Calculated properties

RPBE//rev-vdW-DF2 predicts that the reaction Cu(P(CH3)3)(Cp)* → Cu(Cp)* + P(CH3)3* on Al/Cu-terminated θ-CuAl2(101) (remark: a bond is so stretched that an adsorbate may be little more than its pieces) has a reaction barrier measured from the adsorbed reactant of 0.56 eV.
r2SCAN+rVV10//rev-vdW-DF2 predicts that MoOBr(ads) → MoO(ads) + Br(ads) on tetragonal MoSi<sub>2</sub>(110) (Mo/Si termination) (remark: the same calculation in rev-vdW-DF2 missed its lab check) has a reaction barrier measured from the adsorbed reactant of 1.89 eV.
RPBE//rev-vdW-DF2 predicts that the reaction CHCHO* → HCO* + CH* on Rh(100) has a reaction barrier measured from the adsorbed reactant of 1.10 eV.
rev-vdW-DF2 gives the decomposition of surface-bound N<sub>2</sub>O to surface-bound NO and N on Mo(110) with 1.7 coadsorbed C<sub>6</sub>H<sub>6</sub> per nm² (1.75 nm² of surface per periodic cell) (remark: this method missed its lab check on clean surfaces' barriers; an adsorbed state may be short-lived; it may split as it lands; the barrier may be too high, as the path starts above the reactants' lowest state; the layer rearranges into a higher form than its reference, and a lower one may exist; a lower path, on which other bonds change too, may exist) a reaction barrier measured from the adsorbed reactant of 0.77 eV.
r2SCAN+rVV10//rev-vdW-DF2 gives CH<sub>3</sub>CH<sub>2</sub>OH* → CH<sub>3</sub>CHOH* + H* on Cp-precovered Ir(111) (1.9 Cp/nm²) (1.61 nm² of surface per periodic cell) (remark: the same calculation in rev-vdW-DF2 missed its lab check on clean surfaces' barriers; the layer has a lower arrangement that the search missed) a reaction barrier measured from the adsorbed reactant of 0.71 eV and a transition-state energy relative to the separately adsorbed products of 1.04 eV.
rev-vdW-DF2 predicts that the dissociation of adsorbed SiH<sub>2</sub>Cl<sub>2</sub> into adsorbed SiH<sub>2</sub>Cl and Cl on the F-covered, Si-terminated NbSi<sub>2</sub>(10-12) surface (16.3 F nm⁻²) (1.53 nm² of surface per periodic cell) (remark: this method missed its lab check on clean surfaces' barriers; the surface itself rearranges; the layer rearranges into a lower form than its reference; it may split as it lands; the layer has a lower arrangement that the search missed; the barrier may be far too high, as the path may not begin at the reactant's lowest pose; counts from the reactant's rearranged layer; the top may be too high, as its layer is in a higher form than the reactant's; may include a further rebuilding of the surface) has a reaction barrier measured from the adsorbed reactant of 5.45 eV.
rev-vdW-DF2 predicts that the reaction SiH3CH3* → SiH2CH3* + H* on Ru/Si-terminated CsCl-type RuSi(110) precovered with 6.2 CO per nm² (0.97 nm² cell) (remark: this method missed its lab check on clean surfaces' barriers; it may split as it lands) has a reaction barrier measured from the adsorbed reactant of 0.66 eV.
optB88-vdW//rev-vdW-DF2 predicts that Hf(HBr)(NH)Br<sub>3</sub>* formation from Hf(NH<sub>2</sub>)Br<sub>4</sub>* on Hf/N-terminated HfN(100) (remark: the same calculation in rev-vdW-DF2 missed its lab check) has a reaction barrier measured from the adsorbed reactant of 1.77 eV.
optB88-vdW//rev-vdW-DF2 predicts that the reaction AlH3(N(CH3)3)* → AlH2(N(CH3)3)* + H* on Al-terminated RuAl(100) precovered with 1.9 dmbd per nm² (1.61 nm² cell, dmbd: 2,3-dimethylbutadiene) (remark: the same calculation in rev-vdW-DF2 missed its lab check on clean surfaces' barriers) has a reaction barrier measured from the adsorbed reactant of 1.12 eV and an apparent activation barrier, referenced to the gas-phase reactant of -1.00 eV.
optB88-vdW//rev-vdW-DF2 gives the reaction ScCp2Cl* → Sc(cyclo[CCHCHCHCH])CpCl* + H* on Al/Sc-terminated Al3Sc(111) precovered with 3.4 CH3CH(CH2)CH3 per nm² (2.03 nm² cell) (remark: the same calculation in rev-vdW-DF2 missed its lab check on clean surfaces' barriers) a reaction barrier measured from the adsorbed reactant of 1.66 eV and an apparent activation barrier, referenced to the gas-phase reactant of 0.87 eV.
r2SCAN+rVV10//rev-vdW-DF2 gives the reaction Ni(CH2CHCH2)(Cp)* → Ni(Cp)* + CH2CHCH2* on Si-terminated NiSi2(111) precovered with 5.2 CH3 per nm² (1.15 nm² cell) (remark: the same calculation in rev-vdW-DF2 missed its lab check on clean surfaces' barriers; DFT didn't follow the whole path) a reaction barrier measured from the adsorbed reactant of 0.74 eV, an apparent activation barrier, referenced to the gas-phase reactant of -0.18 eV and a ΔE<sub>TS</sub> relative to the clean surface (gas-phase reference for both) of 1.33 eV.
rev-vdW-DF2 gives CH<sub>3</sub>CH<sub>2</sub>OH* → CH<sub>2</sub>CH<sub>2</sub>OH* + H* on Ru(0001) precovered with 5.9 Cl/nm² (1.02 nm² of surface per periodic cell) (remark: this method missed its lab check on clean surfaces' barriers; the barrier may be too high, as the path starts above the reactants' lowest state) a reaction barrier measured from the adsorbed reactant of 0.81 eV, a transition-state energy relative to the separately adsorbed products of 0.59 eV and a ΔE<sub>TS</sub> relative to the clean surface (gas-phase reference for both) of 0.08 eV.
r2SCAN+rVV10//rev-vdW-DF2 gives the reaction AlH2(acac)* → AlH(acac)* + H* on Al-terminated NiAl(100) (acac: acetylacetonate) (remark: the same calculation in rev-vdW-DF2 missed its lab check; a bond is so stretched that an adsorbate may be little more than its pieces) a reaction barrier measured from the adsorbed reactant of 0.39 eV.
rev-vdW-DF2 gives the dissociation of adsorbed PF<sub>2</sub> into adsorbed PF and F on the Co/Si-terminated CoSi<sub>2</sub>(110) surface (remark: this method missed its lab check) a reaction barrier measured from the adsorbed reactant of 0.60 eV.
optB88-vdW//rev-vdW-DF2 predicts that cleavage of hydrogen from surface-bound CH<sub>3</sub>CH<sub>2</sub>CH<sub>2</sub>CH<sub>3</sub>, with CH<sub>3</sub>CH<sub>2</sub>CH<sub>2</sub>CH<sub>2</sub> and H both staying adsorbed, on Ni<sub>2</sub>Al<sub>3</sub>(10-11) terminated by aluminum (remark: the same calculation in rev-vdW-DF2 missed its lab check) has a reaction barrier measured from the adsorbed reactant of 1.22 eV and an apparent activation barrier, referenced to the gas-phase reactant of 0.74 eV.
rev-vdW-DF2 gives the reaction CH2NH2* → CH2* + NH2* on Si/Ti-terminated Ti5Si3(0001) (remark: this method missed its lab check; the program warned about an electronic state) a reaction barrier measured from the adsorbed reactant of 0.70 eV.
RPBE//rev-vdW-DF2 predicts that the reaction Si2Cl6* → SiCl2SiCl3* + Cl* on Co/Si-terminated CoSi(100) precovered with 1.9 (Cp) per nm² (1.56 nm² cell) (remark: the reactant is unbound in this method, so this means little) has a reaction barrier measured from the adsorbed reactant of 0.05 eV.
rev-vdW-DF2 gives bond scission in Mo(NH<sub>3</sub>)(PF<sub>3</sub>)<sub>4</sub>* to give Mo(PF<sub>3</sub>)<sub>4</sub>* and NH<sub>3</sub>* on a β-Mo<sub>2</sub>N(001) slab terminated by Mo and N atoms (remark: this method missed its lab check; further bonds break past the saddle) a reaction barrier measured from the adsorbed reactant of 0.44 eV.
optB88-vdW//rev-vdW-DF2 predicts that C–SiH<sub>3</sub> bond scission in cyclo[C(CH<sub>3</sub>)(SiH<sub>3</sub>)CHCHCHCH]* giving (MeCp)* + SiH<sub>3</sub>* on Si-terminated HfSi(210) (lattice axes b < c < a) (remark: the same calculation in rev-vdW-DF2 missed its lab check) has a reaction barrier measured from the adsorbed reactant of 0.39 eV and an apparent activation barrier, referenced to the gas-phase reactant of -1.54 eV.
rev-vdW-DF2 gives bond scission in Al(CH<sub>3</sub>)<sub>2</sub>Cl* to give Al(CH<sub>3</sub>)Cl* and CH<sub>3</sub>* on Al-terminated Al<sub>3</sub>Ti(110) with a pre-existing Br adlayer of 8.6 atoms per nm² (1.4 nm² of surface per periodic cell) (remark: this method missed its lab check on clean surfaces' barriers; the surface itself rearranges; the layer rearranges into a lower form than its reference; the layer has a lower arrangement that the search missed; counts from the reactant's rearranged layer; the top may be too high, as its layer is in a higher form than the reactant's; may include a further rebuilding of the surface; a lower path, on which other bonds change too, may exist; only an estimate, as no saddle converged) a reaction barrier measured from the adsorbed reactant of 4.28 eV.
optB88-vdW//rev-vdW-DF2 gives the reaction AlCl3* → AlCl2* + Cl* on Al/Co-terminated CoAl(110) precovered with 3.3 CH2CHCH2 per nm² (0.91 nm² cell) (remark: the same calculation in rev-vdW-DF2 missed its lab check on clean surfaces' barriers; the barrier may be too high, as the path starts above the reactants' lowest state; the saddle has no imaginary mode on a rigid slab; the layer rearranges into a higher form than its reference, and a lower one may exist) a reaction barrier measured from the adsorbed reactant of 0.70 eV and an apparent activation barrier, referenced to the gas-phase reactant of -1.60 eV.
r2SCAN+rVV10//rev-vdW-DF2 predicts that Al(CH<sub>3</sub>)<sub>2</sub>(ads) → Al(CH<sub>3</sub>)(ads) + CH<sub>3</sub>(ads) on RhAl(110) (Al/Rh termination, Al precoverage 9.9 nm⁻²) (1.01 nm² of surface per periodic cell) (remark: the same calculation in rev-vdW-DF2 missed its lab check on clean surfaces' barriers; the saddle is mainly another motion than the bond's breaking) has a reaction barrier measured from the adsorbed reactant of 0.01 eV, a transition-state energy relative to the separately adsorbed products of 1.07 eV and a ΔE<sub>TS</sub> relative to the clean surface (gas-phase reference for both) of 0.09 eV.
RPBE//rev-vdW-DF2 gives the reaction Ni(CH2CHCH2)(Cp)* → Ni(CH2CHCH)(Cp)* + H* on Ni-terminated δ-Ni2Si(100) (axes b < a < c) precovered with 7.6 H per nm² (1.05 nm² cell) (remark: the layer rearranges into a higher form than its reference, and a lower one may exist; an adsorbate's ring lies on the surface, and has nearly left its metal; the barrier may be too high, as the path starts above the reactants' lowest state; the reactant is unbound in this method, so this means little) a reaction barrier measured from the adsorbed reactant of 1.10 eV.
r2SCAN+rVV10//rev-vdW-DF2 predicts that the surface reaction CH<sub>2</sub>C(CH<sub>2</sub>)NH<sub>2</sub>_ads → CH<sub>2</sub>C(CH<sub>2</sub>)NH_ads + H_ads on NiSi(010) terminated by both Ni and Si atoms (axis convention b < a < c) (remark: the same calculation in rev-vdW-DF2 missed its lab check) has a reaction barrier measured from the adsorbed reactant of 0.87 eV.
rev-vdW-DF2 gives the reaction WOF4* → WF4* + O* on Si-terminated tetragonal WSi2(112) precovered with 4.8 CH3 per nm² (1.24 nm² cell) (remark: this method missed its lab check on clean surfaces' barriers; the surface itself rearranges; the layer rearranges into a higher form than its reference, and a lower one may exist; a lower path may have been missed; DFT didn't follow the whole path) a reaction barrier measured from the adsorbed reactant of 1.43 eV and an apparent activation barrier, referenced to the gas-phase reactant of 1.07 eV.
optB88-vdW//rev-vdW-DF2 predicts that the surface reaction SiH<sub>3</sub>SiH(a) → SiH<sub>3</sub>(a) + SiH(a) on ZrSi<sub>2</sub>(021) terminated by Si (cell with c < a < b) (remark: the same calculation in rev-vdW-DF2 missed its lab check; a bond is so stretched that an adsorbate may be little more than its pieces; the barrier may be far too high, as the path may not begin at the reactant's lowest pose; the path may not begin at the reactant's pose) has a reaction barrier measured from the adsorbed reactant of 0.56 eV.
RPBE//rev-vdW-DF2 predicts that the dissociation of adsorbed SiCl<sub>3</sub>OH into adsorbed SiCl<sub>2</sub>OH and Cl on the O-covered, Si-terminated Mo<sub>3</sub>Si(110) surface (11.8 O nm⁻²) (1.35 nm² of surface per periodic cell) (remark: the surface itself rearranges; it may split as it lands; the layer has a lower arrangement that the search missed; the reactant is unbound in this method, so this means little) has a reaction barrier measured from the adsorbed reactant of 1.33 eV.
optB88-vdW//rev-vdW-DF2 gives the elementary step Al(C<sub>2</sub>H<sub>5</sub>)<sub>3</sub>* ⟶ Al(C<sub>2</sub>H<sub>5</sub>)<sub>2</sub>* + C<sub>2</sub>H<sub>5</sub>* on Al<sub>3</sub>Ta(110) (Al termination) precovered with 2.9 N(CH<sub>3</sub>)<sub>2</sub>/nm² (1.4 nm² of surface per periodic cell) (remark: the same calculation in rev-vdW-DF2 missed its lab check on clean surfaces' barriers; it may split as it lands; the layer rearranges into a higher form than its reference, and a lower one may exist) a reaction barrier measured from the adsorbed reactant of 0.25 eV.
optB88-vdW//rev-vdW-DF2 predicts that the reaction CHOH* → HCO* + H* on Al-terminated D023-ZrAl<sub>3</sub>(110) (remark: the same calculation in rev-vdW-DF2 missed its lab check) has a reaction barrier measured from the adsorbed reactant of 0.66 eV.
r2SCAN+rVV10//rev-vdW-DF2 gives the surface reaction CNH<sub>2</sub>_ads → CNH_ads + H_ads on single-crystal Pt(111) (remark: the same calculation in rev-vdW-DF2 missed its lab check) a reaction barrier measured from the adsorbed reactant of 1.39 eV.
r2SCAN+rVV10//rev-vdW-DF2 predicts that the reaction Ti(N(CH3)2)3(Cp)* → Ti(CH3NCH2)(N(CH3)2)2(Cp)* + H* on Si/Ti-terminated C54-TiSi2(131) (axes a < b < c) (remark: the same calculation in rev-vdW-DF2 missed its lab check; an adsorbate's ring lies on the surface, and has nearly left its metal; the barrier may be too low, as DFT didn't follow the whole path) has a reaction barrier measured from the adsorbed reactant of 1.10 eV.